Computed values

Compound, Symmetry, Functional, Result
Pt2Ru3W3, Pmmm, DFT (r2SCAN), reflectance (450 nm) 62 %; reflectance (550 nm) 64 %; reflectance (633 nm) 66 %; reflectance (650 nm) 66 %
CdNaKO2, C2/m, DFT (r2SCAN), "electrons per atom (filled shells, K 3p) 6.0; band centre from the valence band top (filled shells, K 3p) -12.69 eV; electrons per atom (filled shells, Cd 4d) 9.9; band centre from the valence band top (filled shells, Cd 4d) -7.16 eV; electrons per atom (filled shells, O 2p) 5.3; band centre from the valence band top (filled shells, O 2p) -1.27 eV"
ZnRu2La6, C2/m, DFT (r2SCAN), unscreened plasma energy of free electrons 2.31 eV; least unscreened plasma energy over polarisations 1.83 eV; lowest plasmon 10.65 eV; plasmonic quality −ε1/ε2 at 633 nm 0.18; sunlight absorbed by an opaque piece 38 %; daylight through a 10 nm film 21 %
In5Ir2Sc4, P2/m, DFT (r2SCAN), permittivity at 633 nm (ε1) -3.8; permittivity at 633 nm (ε2) 17